{"formula": "OH-terminated amorphous SiO2 (4.1 OH nm⁻²)", "case": "band of the O-H stretch of weakly hydrogen-bonded OH bonded to Si (one mode per cell) at the reacting site after the step O-H* + O-MoOCl3* → (O)2MoOCl2* + HCl (earlier: MoOCl4 binds at O-H and loses Cl as HCl), 1.5 nm² cell", "xc": "DFT-PBEsol", "remark": "not checked against measurements; one small patch, and a learned potential made the glass; another conformer than in r2SCAN+rVV10; the product may have lower forms", "out-of-plane IR intensity per cell [km/mol]": 27}